First-principles data

r2SCAN+D3(BJ) run on Po2As2Se [C2/m, #12] finished: atomic volume = 27.7 A^3/atom
rVV10 run on BiSb3S3Te3 [Pm], sheet, 2 layers (remark: doubtful) finished: electron affinity χ = 4.84 eV
HSE06 run on FeRhNi2 [I4/mmm, #139] finished: calculated VBM–CBM gap = 0.00 eV
r2SCAN+D3(BJ) run on Zr3NbSe8 [R-3m, #166], free-standing 2D crystal, 1 layer finished: near-Fermi-level density of states (DOS, window half-width ≈ 0.2 eV) = 0.391 states/eV per atom